Computed values

formula	symmetry	case	theory	shortest interatomic distance to Hf at the core [angstrom]	net charge of Hf at the dislocation core from Löwdin population analysis [e]	core-centre distance of the minimum-energy site [angstrom]	excess Voronoi volume of its most stable site in the clean dislocation core [%]
Au	Fm-3m	Hf on Au's site at the 1/2⟨110⟩ edge dislocation, Burgers vector 1/2⟨110⟩, line along ⟨112⟩, glide plane (111), one defect per 10.0 Å of line	PBEsol	2.81	-0.13	1.5	4.0